[r2SCAN shifted to the HSE06 gap] LaUO2CN2 (Cm, No. 8): computed absorption onset energy minus bandgap = 0.06 eV, optical absorption edge at 10 μm⁻¹ (direct transitions only) = 1.63 eV, absorption coefficient at 589 nm from direct transitions = 21 per μm, theoretical maximum power conversion efficiency of a 0.5 μm thick solar cell from direct absorption = 30.0 %
[r2SCAN shifted to the HSE06 gap] RuTeSe (Fdd2, No. 43): computed absorption onset energy minus bandgap = 0.47 eV, optical absorption edge at 10 μm⁻¹ (direct transitions only) = 1.83 eV, absorption coefficient at 589 nm from direct transitions = 23 per μm, theoretical maximum power conversion efficiency of a 0.5 μm thick solar cell from direct absorption = 21.9 %
[r2SCAN+U shifted to the HSE06 gap] Mn3NiLi3O8 (P-1, No. 2): computed absorption onset energy minus bandgap = 0.81 eV, optical absorption edge at 10 μm⁻¹ (direct transitions only) = 3.93 eV, absorption coefficient at 589 nm from direct transitions = 0.00 per μm, theoretical maximum power conversion efficiency of a 0.5 μm thick solar cell from direct absorption = 5.0 %
[r2SCAN shifted to the HSE06 gap + SOC] AlPo (P6_3/mmc, No. 194): computed absorption onset energy minus bandgap = 0.52 eV, optical absorption edge at 10 μm⁻¹ (direct transitions only) = 2.30 eV, absorption coefficient at 589 nm from direct transitions = 5.0 per μm, theoretical maximum power conversion efficiency of a 0.5 μm thick solar cell from direct absorption = 17.4 %
[r2SCAN shifted to the HSE06 gap] WHoB4 (Pbam, No. 55) (remark: 4f levels left out): computed absorption onset energy minus bandgap = 0.19 eV, optical absorption edge at 10 μm⁻¹ (direct transitions only) = 0.95 eV, absorption coefficient at 589 nm from direct transitions = 56 per μm, theoretical maximum power conversion efficiency of a 0.5 μm thick solar cell from direct absorption = 9.0 %
[r2SCAN+rVV10 shifted to the HSE06 gap] Sr2HgSbP (Cmc21): computed absorption onset energy minus bandgap = 0.17 eV, optical absorption edge at 10 μm⁻¹ (direct transitions only) = 2.00 eV, absorption coefficient at 589 nm from direct transitions = 12 per μm, theoretical maximum power conversion efficiency of a 0.5 μm thick solar cell from direct absorption = 13.6 %
[r2SCAN+rVV10 shifted to the HSE06 gap] MnRb2SiTe4 (I-42m, No. 121): computed absorption onset energy minus bandgap = 0.42 eV, optical absorption edge at 10 μm⁻¹ (direct transitions only) = 2.74 eV, absorption coefficient at 589 nm from direct transitions = 0.00 per μm, theoretical maximum power conversion efficiency of a 0.5 μm thick solar cell from direct absorption = 13.2 %
[r2SCAN shifted to the HSE06 gap] Ra2CmF8 (C2/m): computed absorption onset energy minus bandgap = 0.17 eV, optical absorption edge at 10 μm⁻¹ (direct transitions only) = 2.67 eV, absorption coefficient at 589 nm from direct transitions = 0.00 per μm, theoretical maximum power conversion efficiency of a 0.5 μm thick solar cell from direct absorption = 14.7 %
[r2SCAN+rVV10 shifted to the HSE06 gap] AuO (C2/m, No. 12): computed absorption onset energy minus bandgap = 0.62 eV, optical absorption edge at 10 μm⁻¹ (direct transitions only) = 1.36 eV
[r2SCAN shifted to the HSE06 gap] BaPoO3 (P2_1/m, No. 11): computed absorption onset energy minus bandgap = 0.04 eV, optical absorption edge at 10 μm⁻¹ (direct transitions only) = 3.88 eV, absorption coefficient at 589 nm from direct transitions = 0.00 per μm, theoretical maximum power conversion efficiency of a 0.5 μm thick solar cell from direct absorption = 12.6 %
[r2SCAN shifted to the HSE06 gap + SOC] BiIn3S6 (P21/m): computed absorption onset energy minus bandgap = 0.06 eV, optical absorption edge at 10 μm⁻¹ (direct transitions only) = 2.51 eV, absorption coefficient at 589 nm from direct transitions = 1.6 per μm, theoretical maximum power conversion efficiency of a 0.5 μm thick solar cell from direct absorption = 19.9 %
[r2SCAN shifted to the HSE06 gap] NaKP3 (Fmmm, No. 69): computed absorption onset energy minus bandgap = 0.59 eV, optical absorption edge at 10 μm⁻¹ (direct transitions only) = 1.73 eV, absorption coefficient at 589 nm from direct transitions = 26 per μm, theoretical maximum power conversion efficiency of a 0.5 μm thick solar cell from direct absorption = 16.9 %
[r2SCAN shifted to the HSE06 gap] Cu2Sm3NdO8 (P4mm, No. 99) (remark: 4f levels left out): computed absorption onset energy minus bandgap = 0.86 eV, optical absorption edge at 10 μm⁻¹ (direct transitions only) = 3.24 eV, absorption coefficient at 589 nm from direct transitions = 0.00 per μm, theoretical maximum power conversion efficiency of a 0.5 μm thick solar cell from direct absorption = 2.1 %
[r2SCAN+rVV10 shifted to the HSE06 gap] PdRb5PoO2 (P4/mmm, No. 123): computed absorption onset energy minus bandgap = 1.09 eV, optical absorption edge at 10 μm⁻¹ (direct transitions only) = 2.87 eV, absorption coefficient at 589 nm from direct transitions = 0.034 per μm, theoretical maximum power conversion efficiency of a 0.5 μm thick solar cell from direct absorption = 4.0 %
[r2SCAN shifted to the HSE06 gap] RhHgF6 (R-3, No. 148): computed absorption onset energy minus bandgap = 0.02 eV, optical absorption edge at 10 μm⁻¹ (direct transitions only) = 4.24 eV, absorption coefficient at 589 nm from direct transitions = 0.00 per μm, theoretical maximum power conversion efficiency of a 0.5 μm thick solar cell from direct absorption = 14.3 %
[r2SCAN+rVV10 shifted to the HSE06 gap] MgSrSbI (R-3m, No. 166): computed absorption onset energy minus bandgap = 0.92 eV, optical absorption edge at 10 μm⁻¹ (direct transitions only) = 3.14 eV, absorption coefficient at 589 nm from direct transitions = 0.00 per μm, theoretical maximum power conversion efficiency of a 0.5 μm thick solar cell from direct absorption = 4.2 %
[r2SCAN+rVV10 shifted to the HSE06 gap] ordered TlI0.8Br0.2 (Immm, No. 71): computed absorption onset energy minus bandgap = 0.09 eV, optical absorption edge at 10 μm⁻¹ (direct transitions only) = 3.50 eV, absorption coefficient at 589 nm from direct transitions = 0.00 per μm, theoretical maximum power conversion efficiency of a 0.5 μm thick solar cell from direct absorption = 8.9 %
[r2SCAN shifted to the HSE06 gap] ordered MgTe0.5Se0.5 (P4/mmm, No. 123): computed absorption onset energy minus bandgap = 1.82 eV, optical absorption edge at 10 μm⁻¹ (direct transitions only) = 3.62 eV, absorption coefficient at 589 nm from direct transitions = 0.23 per μm, theoretical maximum power conversion efficiency of a 0.5 μm thick solar cell from direct absorption = 5.5 %
[r2SCAN+rVV10 shifted to the HSE06 gap] Rb4PbP2Se8 (Ibam): computed absorption onset energy minus bandgap = 0.16 eV, optical absorption edge at 10 μm⁻¹ (direct transitions only) = 3.25 eV, absorption coefficient at 589 nm from direct transitions = 0.00 per μm, theoretical maximum power conversion efficiency of a 0.5 μm thick solar cell from direct absorption = 6.8 %
[r2SCAN shifted to the HSE06 gap] NpMg5N5 (C2/m, No. 12): computed absorption onset energy minus bandgap = 0.19 eV, optical absorption edge at 10 μm⁻¹ (direct transitions only) = 1.71 eV, absorption coefficient at 589 nm from direct transitions = 16 per μm, theoretical maximum power conversion efficiency of a 0.5 μm thick solar cell from direct absorption = 27.7 %
[r2SCAN+rVV10 shifted to the HSE06 gap] MnS2 (C2/m): computed absorption onset energy minus bandgap = 0.70 eV, optical absorption edge at 10 μm⁻¹ (direct transitions only) = 1.68 eV, absorption coefficient at 589 nm from direct transitions = 33 per μm, theoretical maximum power conversion efficiency of a 0.5 μm thick solar cell from direct absorption = 12.7 %
[r2SCAN+rVV10 shifted to the HSE06 gap] Ba2GeAsN (P21/m): computed absorption onset energy minus bandgap = 0.28 eV, optical absorption edge at 10 μm⁻¹ (direct transitions only) = 1.44 eV, absorption coefficient at 589 nm from direct transitions = 34 per μm, theoretical maximum power conversion efficiency of a 0.5 μm thick solar cell from direct absorption = 11.2 %
[r2SCAN+rVV10 shifted to the HSE06 gap] Cs2CaMgSb2 (P-4m2): computed absorption onset energy minus bandgap = 0.27 eV, optical absorption edge at 10 μm⁻¹ (direct transitions only) = 2.66 eV, absorption coefficient at 589 nm from direct transitions = 1.0 per μm, theoretical maximum power conversion efficiency of a 0.5 μm thick solar cell from direct absorption = 19.0 %
[r2SCAN+rVV10 shifted to the HSE06 gap] TaK3Te3S (R3m, No. 160): computed absorption onset energy minus bandgap = 0.02 eV, optical absorption edge at 10 μm⁻¹ (direct transitions only) = 2.49 eV, absorption coefficient at 589 nm from direct transitions = 2.7 per μm, theoretical maximum power conversion efficiency of a 0.5 μm thick solar cell from direct absorption = 22.2 %